{"formula": "Bi₂PV₃C₆", "case": "sheet", "xc": "PBEsol", "formation energy [eV per atom]": 0.78}
{"formula": "rammelsbergite (nickel diarsenide)", "sg": "Pnnm", "case": "(100) face, 11.8 Å film", "xc": "PBEsol", "work function [eV]": 4.79}
{"formula": "Hg₂ZnTe₃", "sg": "Imm2", "xc": "Stillinger-Weber (force field)", "shear modulus (Hill average) [GPa]": 15.86, "Young's modulus (Hill average) [GPa]": 42.61, "Poisson's ratio (Hill average)": 0.343, "longitudinal speed of sound in a polycrystal [km/s]": 2.999, "transverse speed of sound in a polycrystal [km/s]": 1.465, "elastic Debye temperature [K]": 154.6}
{"formula": "Ti2HfCN2", "sg": "I4/mmm", "case": "Se substituting for C, 1 in 5", "xc": "PBEsol", "density of states within about 0.4 eV of the Fermi level [states/eV per atom]": 0.375}
{"formula": "Be2Al3GaO8", "sg": "Pm", "case": "Ge substituting for Al (site 2 of 3), 1 in 9", "xc": "optB88-vdW", "remark": "doubtful: it includes the strain energy of another functional's geometry", "substitution energy [eV]": 6.06}
{"formula": "MgZnO2", "sg": "Pmc21", "case": "(010) surface, 16.8 Å film", "xc": "optB88-vdW", "ionization energy [eV]": 5.06}
{"formula": "NiAl3", "sg": "C2/m", "case": "(010) surface, 6.9 Å film", "xc": "EAM (force field)", "surface energy [J/m²]": 1.24}
{"formula": "ilmenite-type lithium metaarsenate", "sg": "R3̄", "case": "(112̄0) face, 7.2 Å film", "xc": "LDA", "mean distance to the nearest neighbour [Å]": 1.807, "distance between the film's outermost nuclei [Å]": 7.300, "shortest distance between two atoms [Å]": 1.662}
{"formula": "In₂Al₄P₃As₃", "sg": "Cm", "case": "V_As⁰ (next to 3 Al and 1 In), 36-atom cell", "xc": "r2SCAN", "remark": "doubtful: the moment doesn't fit the electron count, so bands are partly filled on this k-mesh", "net spin moment of the cell [μB]": 0.894, "largest spin moment on one atom [μB]": 0.058}
{"formula": "Li6SbBi", "sg": "R-3m", "case": "Zn substituting for Li (next to 1 Bi, 10 Li and 3 Sb), under -0.5% of biaxial strain in the (0001) plane ({111} on the underlying cubic axes), 1 in 24", "xc": "PBE", "remark": "doubtful: it includes the strain energy of another functional's geometry", "substitution energy [eV]": 1.54}
{"formula": "InAlNSb", "sg": "P3m1", "xc": "PBE+D3", "remark": "doubtful", "mean Fermi velocity [10⁵ m/s]": 4.017}
{"formula": "ScAlO₃ (scandium aluminate)", "sg": "R3c", "case": "(112̄0) face, 5.1 Å film", "xc": "PBE", "remark": "doubtful: it includes the strain energy of another functional's geometry", "surface energy [J/m²]": 1.45}
{"formula": "Ga3AlAs4", "sg": "Pmm2", "case": "Zn substituting for Al, 1 in 4", "xc": "PBEsol", "remark": "doubtful", "substitution energy [eV]": 0.89}
{"formula": "WMoS2Se2", "sg": "P-6m2", "case": "neutral W vacancy, 24-atom cell", "xc": "HSEsol", "remark": "doubtful: the step to a band edge, which was taken from another method's bands, may not hold here", "calculated gap between filled and empty levels [eV]": 0.200}
{"formula": "BiAs (bismuth arsenide)", "case": "(100) film, about 11 Å thick, with P for the outermost As", "xc": "PBE+D3(BJ)", "work function [eV]": 4.40}
{"formula": "Al5P4As", "sg": "R3m", "case": "(11-20) surface, 7.9 Å film", "xc": "HSEsol", "ionization energy [eV]": 6.16}